Calculated properties

At the HSE06 level, a Si dangling bond (backed by two Si and one O) with P in place of the Si near the interface of HfSiO4 on Si(001) (0.7 Å into the Si from interface 1, the upper (001) face of Si against HfSiO4) (remark: one site in one model; shallow levels aren't counted) shows a stable charge state throughout the Si band gap of 0.00 e.
At the r²SCAN level, a missing O atom near the Si(001) interface with nitrided SiO2 (0.9 Å into the Si from interface 1, at a site bonded to 2 Si) (remark: one site in one model; shallow levels aren't counted) shows a stable charge state throughout the Si band gap of 0.00 e.